Computed values

Crystal & Case & Method & Remark & 0 K thermochemical limit for the reaction [eV] \\
\hline
the gas-phase dissociative ionization e⁻ + ZrCl3(NMe2) → ZrCl3 + NMe2⁺ (rearranged) + 2 e⁻ & - & CCSD(T)//ωB97X-D3(BJ) & not checked against measurements & 9.72 \\
the gas-phase ion-pair formation e⁻ + Co(NMe2)2 → Co(NMe2)⁻ + NMe2⁺ (rearranged) + e⁻ & - & CCSD(T)//ωB97X-D3(BJ) & not checked against measurements & 7.86 \\
gas-phase dissociative electron attachment e⁻ + AsCl2(OiPr) → AsCl(OiPr) + Cl⁻ & - & PBE0-D3(BJ)//ωB97X-D3(BJ) & not checked against measurements & -0.13 \\
gas-phase dissociative electron attachment e⁻ + Ni(allyl)(hfac) → Ni(allyl)⁻ + hfac & hfac: hexafluoroacetylacetonato & PBE0-D3(BJ)//ωB97X-D3(BJ) & not checked against measurements & 4.13 \\